Simulation summary

## α-cristobalite SiO<sub>2</sub>(101) slab bearing 4.9 single silanols (≡Si-OH) per square nanometer of surface, band of the O-C stretch of CH3 bonded to O (the higher in wavenumber of 2 such; 2 modes per cell) at the reacting site after the step Hf-O-H* + Ti(OMe)4 → Hf-O-Ti(OMe)3* + MeOH (earlier: HfCl4 binds at O-H and loses Cl as HCl, then H2O replaces the grafted group's Cl with OH, releasing HCl (three times)), 1.6 nm² cell
rev-vdW-DF2 results
remark: such values missed their lab check in r2SCAN+rVV10; the product may have lower forms
intensity-weighted centroid of the harmonic frequencies: 1126 1/cm